Compound  System  Functional  Remark  Shift of the onset of the O K-edge absorption (relative to the same atom without the defect) [eV]  Shift of the centroid of the O K-edge absorption (relative to the same atom without the defect) [eV]
amorphous phase of InGaZnO4 (3 K/ps quench)  O atom (neighbours Ga at 1.81 Å (which has 4 O), Zn at 2.01 Å (4 O), In at 2.13 Å (5 O); 2.88 Å from the defect) at an O vacancy (charge 0; the missing O was bonded to 1 In and 2 Ga; nearest metals Ga at 1.5 Å, Ga at 1.7 Å, In at 2.4 Å, In at 3.2 Å and Ga at 3.6 Å)  r²SCAN with half a core hole  such values missed their lab check; a learned potential made the glass  -0.37  -0.06